With HSE06 hybrid DFT, we obtain for NiRh2Zn3 (space group P4/mmm) a formation energy of -0.46 eV per atom.
With PET-OMAD-S (machine-learned potential), we obtain for Ir₃In₂Al (space group P4/mmm) an elastic constant C44 of 85.56 GPa, a Poisson's ratio (Hill average) of 0.326, a longitudinal speed of sound in a polycrystal of 4.507 km/s, a transverse speed of sound in a polycrystal of 2.291 km/s and an elastic Debye temperature of 306.4 K.
With r2SCAN meta-GGA, we obtain for Y₂Au₂SO₃ (space group Pm) a calculated band gap of 2.67 eV.
Calculations on SiC (space group P6̄m2) (-3% uniaxial strain along [0001]) with GW (G0W0@r2SCAN) yield a calculated smallest direct gap of 2.686 eV. Experimentally, unstrained SiC (cubic, F-43m) has a smallest direct gap of 6.0 eV (300 K).